Simulation summary

Zr₂N₂O (I4/mmm); SevenNet-l3i5+D3(BJ) (machine-learned potential); shear modulus (Hill average) 29.37 GPa; Young's modulus (Hill average) 82.56 GPa; elastic constant C11 161.6 GPa; elastic constant C12 125.5 GPa; elastic constant C13 131.0 GPa; elastic constant C33 244.9 GPa
Na₂CdBr₄ (Cmmm); GGA-PBEsol; shear modulus (Hill average) 9.05 GPa; Young's modulus (Hill average) 22.69 GPa; Poisson's ratio (Hill average) 0.254; longitudinal speed of sound in a polycrystal 2.646 km/s; transverse speed of sound in a polycrystal 1.520 km/s; elastic Debye temperature 163.7 K
TaWMo₄ (Cmmm); PET-OMat-S (machine-learned potential); shear modulus (Hill average) 111.1 GPa; Young's modulus (Hill average) 290.4 GPa; Poisson's ratio (Hill average) 0.307; longitudinal speed of sound in a polycrystal 5.582 km/s; transverse speed of sound in a polycrystal 2.947 km/s; elastic Debye temperature 387.7 K
Fe4CoNiSn6 (Immm); r²SCAN (remark: doubtful); shear modulus (Hill average) 42.51 GPa; Young's modulus (Hill average) 110.2 GPa; highest zone-centre vibration of the computed cell 257.9 cm⁻¹; energy of mixing from Fe2CoSn3 and Fe2NiSn3 in the Cmmm structure -2.057 meV/atom; Poisson's ratio (Hill average) 0.296; longitudinal speed of sound in a polycrystal 4.277 km/s
ScHfN₂ (R3̄m); PET-OMat-S (machine-learned potential); shear modulus (Hill average) 159.4 GPa; Young's modulus (Hill average) 386.1 GPa; elastic constant C11 436.5 GPa; elastic constant C12 113.9 GPa; elastic constant C13 121.6 GPa; elastic constant C33 415.6 GPa
Fe₂InGa₃Se₈ (C2); PET-OMat-S (machine-learned potential); shear modulus (Hill average) 19.36 GPa; Young's modulus (Hill average) 48.76 GPa; highest zone-centre vibration of the computed cell 243.3 cm⁻¹; energy of mixing from FeIn2Se4 and FeGa2Se4 in the I-42m structure 3.876 meV/atom; Poisson's ratio (Hill average) 0.259; longitudinal speed of sound in a polycrystal 3.481 km/s
InAl2B2As5 (R3m); GGA-PBEsol; shear modulus (Hill average) 43.89 GPa; Young's modulus (Hill average) 111.1 GPa; elastic constant C11 132.7 GPa; elastic constant C12 42.79 GPa; elastic constant C13 43.16 GPa; elastic constant C33 199.2 GPa
CdHg₂Zn₂Se₅ (I4̄m2); GGA-PBEsol; shear modulus (Hill average) 18.59 GPa; Young's modulus (Hill average) 50.25 GPa; elastic constant C11 85.54 GPa; elastic constant C12 33.07 GPa; elastic constant C13 49.35 GPa; elastic constant C33 72.86 GPa
Fe₄PdPt₄ (I4/mmm); EAM (force field); shear modulus (Hill average) 61.28 GPa; Young's modulus (Hill average) 168.2 GPa; elastic constant C11 320.3 GPa; elastic constant C12 127.9 GPa; elastic constant C13 198.2 GPa; elastic constant C33 306.6 GPa
SrMg₅TeSe₅ (P1); PET-OMAD-S+D3(BJ) (machine-learned potential); shear modulus (Hill average) 37.24 GPa; Young's modulus (Hill average) 92.55 GPa; highest zone-centre vibration of the computed cell 307.8 cm⁻¹; energy of mixing from SrMg5Te6 and SrMg5Se6 in the C2/m structure 12.85 meV/atom; Poisson's ratio (Hill average) 0.243; longitudinal speed of sound in a polycrystal 4.850 km/s
Fe₁₀CoPd (C2/m); EAM (force field); shear modulus (Hill average) 76.05 GPa; Young's modulus (Hill average) 199.6 GPa; highest zone-centre vibration of the computed cell 317.4 cm⁻¹; energy of mixing from Fe5Co and Fe5Pd in the Cmmm structure 2.425 meV/atom; Poisson's ratio (Hill average) 0.312; longitudinal speed of sound in a polycrystal 5.746 km/s
AgSbS2 (P2/c); PET-OMAD-S (machine-learned potential); shear modulus (Hill average) 16.42 GPa; Young's modulus (Hill average) 44.38 GPa; Poisson's ratio (Hill average) 0.352; longitudinal speed of sound in a polycrystal 3.490 km/s; transverse speed of sound in a polycrystal 1.669 km/s; elastic Debye temperature 203.5 K
Ba₂AgO₂F (R3̄m); HSE; shear modulus (Hill average) 13.51 GPa; Young's modulus (Hill average) 37.06 GPa; elastic constant C11 75.04 GPa; elastic constant C12 47.63 GPa; elastic constant C13 34.65 GPa; elastic constant C33 58.35 GPa
RbLi₂InCl₆ (R3̄); GGA-PBEsol; shear modulus (Hill average) 8.34 GPa; Young's modulus (Hill average) 21.34 GPa; elastic constant C11 35.93 GPa; elastic constant C12 11.45 GPa; elastic constant C13 7.23 GPa
Rb₂PdBrCl₂I (Amm2); GGA-PBEsol; shear modulus (Hill average) 6.75 GPa; Young's modulus (Hill average) 16.88 GPa; highest zone-centre vibration of the computed cell 325.5 cm⁻¹; energy of mixing from Rb2PdCl3I and Rb2PdBr3I in the Amm2 structure -0.526 meV/atom; Poisson's ratio (Hill average) 0.250; longitudinal speed of sound in a polycrystal 2.304 km/s
Ca₂Ag (P6̄2m); PET-OMat-S (machine-learned potential); shear modulus (Hill average) 12.31 GPa; Young's modulus (Hill average) 32.23 GPa; elastic constant C11 41.75 GPa; elastic constant C12 19.91 GPa; elastic constant C13 23.31 GPa; elastic constant C33 36.59 GPa
K₃Au₃As₂ (R3̄m); PET-OMat-S (machine-learned potential); shear modulus (Hill average) 5.20 GPa; Young's modulus (Hill average) 14.32 GPa; elastic constant C11 25.86 GPa; elastic constant C12 8.59 GPa; elastic constant C13 19.34 GPa; elastic constant C33 49.61 GPa
Ca₂BiPO₆ (Cmc2₁); r²SCAN; shear modulus (Hill average) 32.81 GPa; Young's modulus (Hill average) 85.66 GPa; Poisson's ratio (Hill average) 0.305; longitudinal speed of sound in a polycrystal 4.894 km/s; transverse speed of sound in a polycrystal 2.591 km/s; elastic Debye temperature 356.6 K
SrPdCuGe2 (I-4m2); PET-OMAD-S (machine-learned potential); shear modulus (Hill average) 36.57 GPa; Young's modulus (Hill average) 95.23 GPa; elastic constant C11 140.3 GPa; elastic constant C12 32.46 GPa; elastic constant C13 62.51 GPa; elastic constant C33 127.0 GPa
ST12 Ge; PET-OMAD-S (machine-learned potential); shear modulus (Hill average) 35.13 GPa; Young's modulus (Hill average) 86.84 GPa; elastic constant C11 129.6 GPa; elastic constant C12 27.32 GPa; elastic constant C13 31.23 GPa; elastic constant C33 71.52 GPa; vs measured: Ge (Fd-3m): Young's modulus 138 GPa; Ge (diamond cubic, Fd-3m): shear modulus 52 GPa (300 K, square root of c44(c11-c12)/2 from single-crystal constants)
KRb2Ag3O6 (P2/m); SevenNet-l3i5 (machine-learned potential); shear modulus (Hill average) 16.30 GPa; Young's modulus (Hill average) 42.84 GPa; highest zone-centre vibration of the computed cell 515.5 cm⁻¹; energy of mixing from RbAgO2 and KAgO2 in the Pmmm structure 1.380 meV/atom; Poisson's ratio (Hill average) 0.314; longitudinal speed of sound in a polycrystal 3.548 km/s
InGa3Al2N4P2 (C2); SevenNet-l3i5 (machine-learned potential); shear modulus (Hill average) 43.77 GPa; Young's modulus (Hill average) 115.8 GPa; highest zone-centre vibration of the computed cell 561.0 cm⁻¹; energy of mixing from Ga2AlN2P and In2AlN2P in the Imm2 structure 7.770 meV/atom; Poisson's ratio (Hill average) 0.323; Vickers hardness (empirical estimate) 6.609 GPa
Cs₂Rb₂OAt₂ (I4/mmm); PET-MAD-S 1.6 (machine-learned potential); shear modulus (Hill average) 6.11 GPa; Young's modulus (Hill average) 15.02 GPa; elastic constant C11 20.01 GPa; elastic constant C12 3.79 GPa; elastic constant C13 4.16 GPa; elastic constant C33 18.73 GPa
Al₆P₅Sb (C2); GGA-PBEsol; shear modulus (Hill average) 42.12 GPa; Young's modulus (Hill average) 107.4 GPa; Poisson's ratio (Hill average) 0.275; Vickers hardness (empirical estimate) 6.360 GPa; longitudinal speed of sound in a polycrystal 6.969 km/s
W₂S₂SeTe (Cm); PET-OMat-S+D3(BJ) (machine-learned potential); shear modulus (Hill average) 37.87 GPa; Young's modulus (Hill average) 93.43 GPa; Poisson's ratio (Hill average) 0.234
CoNiCu₂ (R3m); PET-OMat-S (machine-learned potential); shear modulus (Hill average) 68.20 GPa; Young's modulus (Hill average) 180.2 GPa; elastic constant C11 290.8 GPa; elastic constant C12 122.8 GPa; elastic constant C13 96.54 GPa; elastic constant C33 298.0 GPa
Mg₃SSe₂ (Cc); GGA-PBEsol; shear modulus (Hill average) 16.07 GPa; Young's modulus (Hill average) 43.66 GPa; Poisson's ratio (Hill average) 0.358; longitudinal speed of sound in a polycrystal 4.987 km/s; transverse speed of sound in a polycrystal 2.344 km/s
Sc₆FeCoAg₄ (Amm2); SevenNet-0 (machine-learned potential); shear modulus (Hill average) 15.24 GPa; Young's modulus (Hill average) 42.76 GPa; highest zone-centre vibration of the computed cell 230.8 cm⁻¹; energy of mixing from Sc3CoAg2 and Sc3FeAg2 in the Cmmm structure 0.062 meV/atom; Poisson's ratio (Hill average) 0.403; longitudinal speed of sound in a polycrystal 3.933 km/s
KCuH2 (I-42d); AM05; shear modulus (Hill average) 15.99 GPa; Young's modulus (Hill average) 41.19 GPa; elastic constant C11 70.25 GPa; elastic constant C12 6.09 GPa; elastic constant C13 24.24 GPa; elastic constant C33 42.99 GPa
HfPtPdCu (I4̄m2); PET-MAD-S 1.6 (machine-learned potential); shear modulus (Hill average) 67.06 GPa; Young's modulus (Hill average) 178.5 GPa; elastic constant C11 221.5 GPa; elastic constant C12 162.3 GPa; elastic constant C13 133.4 GPa; elastic constant C33 286.7 GPa
LaTi₂Zn₉ (R3̄m); PET-OMat-S (machine-learned potential); shear modulus (Hill average) 54.59 GPa; Young's modulus (Hill average) 134.0 GPa; elastic constant C11 151.7 GPa; elastic constant C12 47.18 GPa; elastic constant C13 47.98 GPa; elastic constant C33 146.1 GPa
TiAu₉ (C2/m); MACE-MPA-0 (machine-learned potential); shear modulus (Hill average) 24.06 GPa; Young's modulus (Hill average) 68.06 GPa; Poisson's ratio (Hill average) 0.415; longitudinal speed of sound in a polycrystal 3.119 km/s; transverse speed of sound in a polycrystal 1.191 km/s; elastic Debye temperature 154.0 K